First-principles data

compound  symmetry  case  theory  remark  result
Cr3Ge  Fm-3m, #225  +1% biaxial strain in the (111) plane  PBEsol+DMFT  -  largest paramagnetic-state d-shell local moment at long times 0.669 Bohr magnetons; max. instantaneous d moment 2.131 Bohr magnetons; quasiparticle mass enhancement 1.645
Pt2FePd  Imm2, #44  on the lattice of Pt2FeCo  PBEsol+DMFT  -  largest paramagnetic-state d-shell local moment at long times 2.637 Bohr magnetons; max. instantaneous d moment 2.836 Bohr magnetons
Ru2CuAl6  C2/c, #15  -  PBEsol+DMFT  -  largest paramagnetic-state d-shell local moment at long times 0.067 Bohr magnetons; max. instantaneous d moment 1.347 Bohr magnetons; quasiparticle mass enhancement 1.066
Cu2ZnVS4  I-42m, #121  -  PBEsol+DMFT  -  largest paramagnetic-state d-shell local moment at long times 1.182 Bohr magnetons; max. instantaneous d moment 2.033 Bohr magnetons; quasiparticle mass enhancement 2.246
Ca2Mo2NO5  P4/mmm, #123  -  PBEsol+DMFT  -  largest paramagnetic-state d-shell local moment at long times 0.198 Bohr magnetons; max. instantaneous d moment 1.661 Bohr magnetons; quasiparticle mass enhancement 1.236
titanium(II) chloride (TiCl2)  Fmm2, #42  -  PBEsol+DMFT  -  largest paramagnetic-state d-shell local moment at long times 0.000 Bohr magnetons; max. instantaneous d moment 1.549 Bohr magnetons
Sc3CoCu2  P4/mmm, #123  -  PBEsol+DMFT  -  largest paramagnetic-state d-shell local moment at long times 0.297 Bohr magnetons; max. instantaneous d moment 1.434 Bohr magnetons; quasiparticle mass enhancement 1.228
Fe7Co2Al3  Cm  -  PBEsol+DMFT  -  largest paramagnetic-state d-shell local moment at long times 2.237 Bohr magnetons; max. instantaneous d moment 2.554 Bohr magnetons
copper(II) hexafluorozirconate (CuZrF6)  P-1, #2  -  PBEsol+DMFT  -  largest paramagnetic-state d-shell local moment at long times 0.960 Bohr magnetons; max. instantaneous d moment 0.982 Bohr magnetons
NiGe2P3  Cm, #8  -  PBEsol+DMFT  -  largest paramagnetic-state d-shell local moment at long times 0.075 Bohr magnetons; max. instantaneous d moment 0.996 Bohr magnetons; quasiparticle mass enhancement 1.158
Mn2FePd6  Fmmm, #69  +4.5% shear strain between [100] and [010]  PBEsol+DMFT  not the ground state  largest paramagnetic-state d-shell local moment at long times 3.946 Bohr magnetons; max. instantaneous d moment 4.042 Bohr magnetons
Mn2CuC  R-3m, #166  -  PBEsol+DMFT  -  largest paramagnetic-state d-shell local moment at long times 2.228 Bohr magnetons; max. instantaneous d moment 2.771 Bohr magnetons
PbMnMgF6  P312, #149  -  PBEsol+DMFT  -  largest paramagnetic-state d-shell local moment at long times 4.912 Bohr magnetons; max. instantaneous d moment 4.921 Bohr magnetons
CoIr6Al  P4/mmm, #123  -  PBEsol+DMFT  -  largest paramagnetic-state d-shell local moment at long times 0.408 Bohr magnetons; max. instantaneous d moment 1.546 Bohr magnetons; quasiparticle mass enhancement 1.219
CrAl  Pm-3m, #221  -  PBEsol+DMFT  not the ground state  largest paramagnetic-state d-shell local moment at long times 2.804 Bohr magnetons; max. instantaneous d moment 3.216 Bohr magnetons
hexagonal trinickel nitride  -  -2% uniaxial strain along [11-20]  PBEsol+DMFT  -  largest paramagnetic-state d-shell local moment at long times 0.095 Bohr magnetons; max. instantaneous d moment 1.073 Bohr magnetons; quasiparticle mass enhancement 1.540
TiFe4Zn  F-43m, #216  +1.6% biaxial strain in the (110) plane  PBEsol+DMFT  -  largest paramagnetic-state d-shell local moment at long times 0.993 Bohr magnetons; max. instantaneous d moment 1.990 Bohr magnetons; quasiparticle mass enhancement 2.406
Zr2VSi2  P4/mbm, #127  -  PBEsol+DMFT  -  largest paramagnetic-state d-shell local moment at long times 0.507 Bohr magnetons; max. instantaneous d moment 1.984 Bohr magnetons; quasiparticle mass enhancement 1.303
CoCu5  P2/m, #10  -  PBEsol+DMFT  -  largest paramagnetic-state d-shell local moment at long times 0.975 Bohr magnetons; max. instantaneous d moment 1.603 Bohr magnetons; quasiparticle mass enhancement 2.400
Co7Ir  P4/mmm, #123  -  PBEsol+DMFT  -  largest paramagnetic-state d-shell local moment at long times 1.289 Bohr magnetons; max. instantaneous d moment 1.764 Bohr magnetons; quasiparticle mass enhancement 3.488
PtV2S6  C2/m, #12  +2% uniaxial strain along [010]  PBEsol+DMFT  -  largest paramagnetic-state d-shell local moment at long times 0.091 Bohr magnetons; max. instantaneous d moment 1.751 Bohr magnetons; quasiparticle mass enhancement 1.073
FeB4  Pnnm  +2% uniaxial strain along [010]  PBEsol+DMFT  -  largest paramagnetic-state d-shell local moment at long times 0.172 Bohr magnetons; max. instantaneous d moment 1.604 Bohr magnetons; quasiparticle mass enhancement 1.183
MgLa2NbO6  R-3, #148  -  PBEsol+DMFT  -  largest paramagnetic-state d-shell local moment at long times 0.774 Bohr magnetons; max. instantaneous d moment 1.469 Bohr magnetons
Fe2Co5Ni  I4/mmm, #139  -2% uniaxial strain along [001]  PBEsol+DMFT  -  largest paramagnetic-state d-shell local moment at long times 1.893 Bohr magnetons; max. instantaneous d moment 2.407 Bohr magnetons